Simulation summary

Compound; Theory; Remark; Segregation energy referenced to the solute's lowest-energy site in bulk Ru (negative values favor segregation) [eV]
Ag transport along the (10-12)/[1-210] symmetric tilt grain boundary in hexagonal close-packed Ru; r2SCAN; this method missed its lab check; -0.63